crystal; symmetry; method; remark; energy of mixing from Ba4AsBr5 and Ba4AsCl5 in the Immm structure [meV/atom]
orthorhombic Ba₄AsBr₄Cl; #71; LAK; doubtful: it includes the strain energy of another functional's geometry; 6.670
orthorhombic Ba₄AsBr₂Cl₃; #44; LAK; doubtful: it includes the strain energy of another functional's geometry; 10.18